Hg3ZnSeTe3 (R3m), P substituting for Te (next to 4 Hg), 1 in 12
functional: PBEsol+D3(BJ)
computed gap between filled and empty levels: 0.000 eV

sodium tin gallium fluoride NaSnGaF₆ (P312), neutral F vacancy, 27-atom supercell
functional: DD-RSH-CAM
computed gap between filled and empty levels: 3.695 eV
net spin moment of the cell: 1 μB
largest spin moment on one atom: 0.175 μB

indium gallium aluminum antimonide In₄GaAl₃Sb₈ (R3m), Cd at the In position (site 1 of 2), 1 out of 8
functional: LDA
computed gap between filled and empty levels: 0.000 eV

K₃NaP₂O₆F₂ (P3̄m1), neutral Li in an interstitial position, 28-atom supercell
functional: HSE06
computed gap between filled and empty levels: 0.000 eV

aluminum tantalum niobium oxide Al₂TaNbO₈ (Cm), N at the O position (site 8 of 8), 12.5% N doping
functional: MS1
computed gap between filled and empty levels: 1.463 eV

potassium scandium fluoride KSc₂F₇ (Cmmm), Ti at the Sc position, 25% Ti doping
functional: DD-PBE0
computed gap between filled and empty levels: 6.657 eV
net spin moment of the cell: 1 μB
largest spin moment on one atom: 0.917 μB

Pd₈ON₁₅ (P1), dopant pair: middle
functional: GAM
computed gap between filled and empty levels: 0.000 eV

hexagonal InGaO₃, Cu at the Ga position, 1 out of 6
functional: HSE06
computed gap between filled and empty levels: 2.267 eV

In₅Ga₃P₄As₄ (Cm), Ge at the Ga position (site 2 of 3), 1 out of 6
functional: r2SCAN+rVV10
computed gap between filled and empty levels: 0.000 eV

In₅AlP₂As₄ (P3m1), Ti at the In position (site 2 of 5), 20% Ti doping
functional: HSE06
computed gap between filled and empty levels: 0.000 eV
net spin moment of the cell: 1 μB
largest spin moment on one atom: 0.913 μB

SnGe₆Si (Cm)
functional: HSE06
computed gap between filled and empty levels: 0.092 eV

lanthanum iron aluminum oxide La₃FeAl₂O₉ (P3̄m1), neutral La vacancy (site 1 of 2), 45-atom supercell
functional: PBE0
computed gap between filled and empty levels: 3.347 eV
net spin moment of the cell: 6 μB
largest spin moment on one atom: 1.877 μB